AgAs₂CaCo (space group I4̄m2, tetragonal) was studied in SevenNet-l3i5 (machine-learned potential) (remark: not the ground state), where its volume equals 19.1 Å³/atom. In7P2As5 (space group R3m) was studied in DFT-r2SCAN, where its lattice constant a equals 4.279 Å and its lattice constant c equals 73.36 Å. a (112̄0)-oriented PdRuSi₄ surface (space group R3̄m, rhombohedral) (film 8.1 angstroms in thickness) was studied in DFT-r2SCAN (remark: doubtful: it includes the strain energy of another functional's geometry), where its surface energy equals 1.28 J/m2. A (110) film of BeNi (about 11 Å thick) was studied in DFT-PBEsol, where its density of states within about 0.2 eV of the Fermi level equals 0.406 states/eV per atom.